Simulation summary

According to harmonic transition-state theory on rev-vdW-DF2, *HCHO → *HCO + *H on C6H6*-precovered Mo(110), 1.7 C6H6* nm⁻² (surface cell area 1.75 nm²) (remark: this method missed its lab check on clean surfaces' barriers) has a log10 of the forward rate constant in s⁻¹ (200 °C) of 10.1, a log10 of the forward rate constant in s⁻¹ (300 °C) of 10.7, a log10 of the forward rate constant in s⁻¹ (400 °C) of 11.1 and a log10 of the backward rate constant in s⁻¹ (300 °C, per site at unit coverages) of 5.4.

According to harmonic transition-state theory on r2SCAN+rVV10//rev-vdW-DF2, the reaction CHCCCHCCHO* + O* → CHCCCHCCO* + OH* on the Ir(100) surface (remark: the same calculation in rev-vdW-DF2 missed its lab check on barriers; close to its periodic image, so may depend on the cell's size) has a log10 of the forward rate constant in s⁻¹ (200 °C, per site at unit coverages) of -4.4, a log10 of the forward rate constant in s⁻¹ (300 °C, per site at unit coverages) of -1.1, a log10 of the forward rate constant in s⁻¹ (400 °C, per site at unit coverages) of 1.1 and a log10 of the backward rate constant in s⁻¹ (300 °C, per site at unit coverages) of -2.1.

At the harmonic transition-state theory on RPBE//rev-vdW-DF2 level, the reaction AlH(Cp)* → Al(Cp)* + H* on Al/Ru-terminated RuAl(110) (remark: an adsorbate's ring lies on the surface, and has nearly left its metal) shows a log10 of the forward rate constant in s⁻¹ (200 °C) of 11.9, a log10 of the forward rate constant in s⁻¹ (300 °C) of 12.1 and a log10 of the forward rate constant in s⁻¹ (400 °C) of 12.3.

At the harmonic transition-state theory on optB88-vdW//rev-vdW-DF2 level, Al(CH3)2Cl* → Al(CH3)Cl* + CH3* on the (110) face of NiAl, Al/Ni-terminated, with 7.5 Cl nm⁻² preadsorbed (surface cell area 0.94 nm²) (remark: the same calculation in rev-vdW-DF2 missed its lab check on clean surfaces' barriers; the layer rearranges into a higher form than its reference, and a lower one may exist; an adsorbed state may be short-lived; only an estimate, as no saddle converged; may be too fast, as any rise to the separated fragments isn't counted) shows a log10 of the forward rate constant in s⁻¹ (200 °C) of 4.5, a log10 of the forward rate constant in s⁻¹ (300 °C) of 5.9 and a log10 of the forward rate constant in s⁻¹ (400 °C) of 6.8.

According to harmonic transition-state theory on RPBE//rev-vdW-DF2, the reaction SiH3N(CH3)2* → SiH2N(CH3)2* + H* on Si-terminated TaSi2(10-12) precovered with 3.9 N(CH3)2 per nm² (1.53 nm² cell) (remark: an adsorbed state may be short-lived; it may split as it lands; the layer rearranges into a higher form than its reference, and a lower one may exist; no saddle, as the path falls straight to the products; may be too fast, as any rise to the separated fragments isn't counted; the reactant is unbound in this method, so this means little) has a log10 of the forward rate constant in s⁻¹ (200 °C) of -0.8, a log10 of the forward rate constant in s⁻¹ (300 °C) of 1.0 and a log10 of the forward rate constant in s⁻¹ (400 °C) of 2.3.

According to harmonic transition-state theory on optB88-vdW//rev-vdW-DF2, the reaction Ru(acac)2(CO)2* → Ru(acac)2(CO)* + CO* on Ru(0001) predosed with 13.2 Al per nm² (1.59 nm² cell, acac: acetylacetonate) (remark: the same calculation in rev-vdW-DF2 missed its lab check on clean surfaces' barriers; the surface itself rearranges; the barrier may be far too high, as the path may not begin at the reactant's lowest pose; the search may have missed a lower arrangement of the layer; may be too fast, as any rise to the separated fragments isn't counted) has a log10 of the forward rate constant in s⁻¹ (200 °C) of -2.5, a log10 of the forward rate constant in s⁻¹ (300 °C) of 0.3 and a log10 of the forward rate constant in s⁻¹ (400 °C) of 2.2.

At the harmonic transition-state theory on r2SCAN+rVV10//rev-vdW-DF2 level, the reaction Rh(EtCp)(cod)* → Rh(cyclo[CCH2CH2CHCHCH2CH2CH])(EtCp)* + H* on Rh(211) precovered with 7.9 O per nm² (1.78 nm² cell, cod: 1,5-cyclooctadiene) (remark: the same calculation in rev-vdW-DF2 missed its lab check on clean surfaces' barriers; the layer rearranges into a higher form than its reference, and a lower one may exist; the slab's lower magnetic state isn't used; may be too fast, as any rise to the separated fragments isn't counted) shows a log10 of the forward rate constant in s⁻¹ (200 °C) of 8.3, a log10 of the forward rate constant in s⁻¹ (300 °C) of 9.0, a log10 of the forward rate constant in s⁻¹ (400 °C) of 9.5 and a log10 of the reaction probability per collision from the gas (300 °C, if the layer doesn't block it) of 0.0.

According to harmonic transition-state theory on r2SCAN+rVV10//rev-vdW-DF2, H loss from adsorbed SiH3CH3 to give SiH2CH3* and H* on the Ni/Si termination of NiSi(111) after preadsorption of 2.6 PF3/nm² (surface cell area 1.16 nm²) (remark: the same calculation in rev-vdW-DF2 missed its lab check on clean surfaces' barriers) has a log10 of the forward rate constant in s⁻¹ (200 °C) of 8.9, a log10 of the forward rate constant in s⁻¹ (300 °C) of 9.4, a log10 of the forward rate constant in s⁻¹ (400 °C) of 9.8 and a log10 of the reaction probability per collision from the gas (300 °C, if the layer doesn't block it) of -2.7.

At the harmonic transition-state theory on RPBE//rev-vdW-DF2 level, MoOBr4* → MoOBr3* + Br* on the Si-terminated Mo5Si3(110) surface shows a log10 of the forward rate constant in s⁻¹ (200 °C) of 12.1, a log10 of the forward rate constant in s⁻¹ (300 °C) of 12.2, a log10 of the forward rate constant in s⁻¹ (400 °C) of 12.3, a log10 of the backward rate constant in s⁻¹ (300 °C, per site at unit coverages) of 1.5 and a log10 of the reaction probability per collision from the gas (300 °C) of 0.0.

At the harmonic transition-state theory on rev-vdW-DF2 level, the reaction Cu(P(CH3)3)(Cp)* → Cu(Cp)* + P(CH3)3* on Al-terminated θ-CuAl2(001) precovered with 6.6 CH3 per nm² (surface cell area 1.83 nm²) (remark: this method missed its lab check on clean surfaces' barriers; the surface itself rearranges; the layer rearranges into a higher form than its reference, and a lower one may exist; may be too fast, as any rise to the separated fragments isn't counted) shows a log10 of the forward rate constant in s⁻¹ (200 °C) of 3.5, a log10 of the forward rate constant in s⁻¹ (300 °C) of 4.9, a log10 of the forward rate constant in s⁻¹ (400 °C) of 5.9 and a log10 of the reaction probability per collision from the gas (300 °C, if the layer doesn't block it) of -7.5.

At the harmonic transition-state theory on optB88-vdW//rev-vdW-DF2 level, the reaction Ni(CH2CHCH2)(Cp)* → Ni(cyclo[CCHCHCHCH])(CH2CHCH2)* + H* on Ni-terminated δ-Ni2Si(100) (axes b < a < c) precovered with 13.4 Si per nm² (1.05 nm² cell) (remark: the same calculation in rev-vdW-DF2 missed its lab check on clean surfaces' barriers; the surface itself rearranges; DFT didn't follow the whole path; may be too fast, as any rise to the separated fragments isn't counted) shows a log10 of the forward rate constant in s⁻¹ (200 °C) of 0.9, a log10 of the forward rate constant in s⁻¹ (300 °C) of 2.9, a log10 of the forward rate constant in s⁻¹ (400 °C) of 4.4 and a log10 of the reaction probability per collision from the gas (300 °C) of 0.0.

At the harmonic transition-state theory on r2SCAN+rVV10//rev-vdW-DF2 level, the surface step TiCl4* + SiH3* → TiCl3* + SiH3Cl* at the (131) surface of C54-phase TiSi2 with mixed Si/Ti termination (axes a < b < c) (remark: the same calculation in rev-vdW-DF2 missed its lab check on barriers; the saddle has no imaginary mode on a rigid slab; the barrier may be too low, as DFT didn't follow the whole path) shows a log10 of the forward rate constant in s⁻¹ (200 °C, per site at unit coverages) of -2.4, a log10 of the forward rate constant in s⁻¹ (300 °C, per site at unit coverages) of 0.3, a log10 of the forward rate constant in s⁻¹ (400 °C, per site at unit coverages) of 2.2 and a log10 of the backward rate constant in s⁻¹ (300 °C, per site at unit coverages) of 1.2.

According to harmonic transition-state theory on RPBE//rev-vdW-DF2, the reaction MoO2Br2* → MoOBr2* + O* on Si-terminated tetragonal MoSi2(112) precovered with 19.4 Mo per nm² (1.24 nm² cell) (remark: the surface itself rearranges; an adsorbed state may be short-lived; it may split as it lands; the barrier may be far too high, as the path may not begin at the reactant's lowest pose; may be too fast, as any rise to the separated fragments isn't counted) has a log10 of the forward rate constant in s⁻¹ (200 °C) of 3.2, a log10 of the forward rate constant in s⁻¹ (300 °C) of 4.9 and a log10 of the forward rate constant in s⁻¹ (400 °C) of 6.1.